Task: estimate the r2SCAN meta-GGA result for EuAu2Si2 (I4/mmm, #139).
Answer: average net Bader charge per Eu atom 1.42 e, average net Bader charge per Au atom -0.85 e and average net Bader charge per Si atom 0.14 e

Q: What does r2SCAN meta-GGA give for LiAgC2 (P-6m2)?
A: The average net Bader charge per Li atom is 0.90 e, the average net Bader charge per Ag atom is 0.36 e and the average net Bader charge per C atom is -0.63 e.

Q: What does r2SCAN meta-GGA give for NaYCu2Sb2 (P-3m1)?
A: The average net Bader charge per Na atom is 0.85 e, the average net Bader charge per Y atom is 1.74 e, the average net Bader charge per Cu atom is -0.28 e and the average net Bader charge per Sb atom is -1.01 e.

Q: What does r2SCAN meta-GGA give for MgPd3In2 (P-3m1, #164)?
A: The average net Bader charge per Mg atom is 1.61 e, the average net Bader charge per Pd atom is -0.88 e and the average net Bader charge per In atom is 0.51 e.

Q: What does r2SCAN meta-GGA give for Ti2CrIr2CuAl2 (P-4m2)?
A: The average net Bader charge per Ti atom is 1.43 e, the average net Bader charge per Cr atom is 0.23 e, the average net Bader charge per Ir atom is -3.10 e, the average net Bader charge per Cu atom is -0.52 e and the average net Bader charge per Al atom is 1.81 e.

Task: estimate the r2SCAN+U result for Na3CoCl6 (P-1, #2).
Answer: average net Bader charge per Na atom 0.89 e, average net Bader charge per Co atom 1.49 e and average net Bader charge per Cl atom -0.69 e

Task: estimate the r2SCAN meta-GGA result for Gd2PdSi3 (P6/mmm, #191).
Answer: average net Bader charge per Gd atom 1.59 e, average net Bader charge per Pd atom -1.33 e and average net Bader charge per Si atom -0.61 e

Task: estimate the r2SCAN+rVV10 result for LaTeCl (P4/nmm, #129).
Answer: average net Bader charge per La atom 1.88 e, average net Bader charge per Te atom -1.11 e and average net Bader charge per Cl atom -0.76 e